Simulation summary

ilmenite-type MnSnO3 (space group R-3), -2.25% biaxial strain in the (0001) plane
functional: PBE
maximum spin magnetic moment on a single atom: 4.419 Bohr magnetons
total energy per atom referenced to zero strain: 11.83 meV atom⁻¹
direction-averaged in-plane stress σ_ip (positive for tension): -6.582 GPa

rhombohedral MnSnCl6 (space group #146)
functional: rev-vdW-DF2
maximum spin magnetic moment on a single atom: 4.395 Bohr magnetons